Computed values

Compound; Space group; Case; Functional; Result
Si-I; -; Sb substitutional (Sb_Si), 3.12% Sb; DFT (r2SCAN); "unit-cell parameter a 5.466 angstrom; mean distance between the dopant and its 4 nearest neighbours 2.569 angstrom; volume change per atom 1.478 %"
Pd4Ba2PNSb2; P4mm, no. 99; -; DFT (PBEsol); "unit-cell parameter a 4.242 angstrom; length of lattice vector c 6.007 angstrom; density 7.597 g/cm³; mean nearest-neighbor separation 2.524 angstrom; average distance between P and its 5 nearest neighbours 2.471 angstrom; average distance between N and its 5 nearest neighbours 2.259 angstrom"
TaHfSi; Amm2, no. 38; Y on the Hf site (Y_Hf) (next to 6 Si and 4 Ta), 12.5% Y; DFT (PBE); "unit-cell parameter a 4.485 angstrom; b lattice parameter 3.540 angstrom; length of lattice vector c 13.46 angstrom; mean distance between the dopant and its 10 nearest neighbours 2.964 angstrom; volume change per atom 1.349 %"
NiFeB2; Amm2, no. 38; Co on the Ni site (Co_Ni), 1 in 6; DFT (PBEsol); "unit-cell parameter a 3.002 angstrom; b lattice parameter 2.840 angstrom; length of lattice vector c 7.250 angstrom; mean distance between the dopant and its 7 nearest neighbours 2.087 angstrom; volume change per atom -0.443 %"